Calculated properties

P substituting for N in Zr3CN (space group R3c) (1 in 6) was studied in MACE-MPA-0 (machine-learned potential), where its energy of substitution equals 1.57 eV. Within PET-OMat-S (machine-learned potential), Al substituting for Ge (site 1 of 3) in Ge3Si3N8 (space group Cc) (1 in 6) is found to have an energy of substitution of -1.76 eV.